Simulation summary

We ran r²SCAN on Nb3MoN4 (#187) and found that its formation enthalpy is -1.11 eV atom⁻¹.
We ran r²SCAN on BaCo2NbN3 (#26) and found that its theoretical bandgap is 0.00 eV.
When ZrOSe (#129) is calculated with r2SCAN+rVV10, the compression modulus is 156 GPa.
We ran r²SCAN on CoPd5Ge2Si (#38) and found that its ρ_calc is 9.76 g/cm3, its energy relative to the most stable decomposition products is 71 meV/atom, its E_coh per atom is 4.64 eV atom⁻¹ and its N(EF) is 0.14 per eV per atom.
We ran r2SCAN+rVV10 on the (011) surface of Sr2HfS4 (P21/c) and found that its surface energy γ is 0.66 J/m^2.
When Sr2LaTaO6 (#1) is calculated with r²SCAN, the net magnetic moment μ is 0.00 μB per atom.
We ran r²SCAN on Cu2VO5 (#2) and found that its ρ_calc is 4.87 g/cm3, its energy relative to the most stable decomposition products is 26 meV/atom and its E_coh per atom is 4.80 eV atom⁻¹.
When ZrTi3Mn8 (#156) is calculated with r²SCAN, the net magnetic moment μ is 0.00 μB per atom.